{"formula": "orthorhombic ordered Sn0.25Si0.25Ge0.5", "sg": "No. 44", "case": "(110) facet, 11.8 Å film, hydrogen-capped", "xc": "LDA", "VBM depth below vacuum [eV]": 4.61}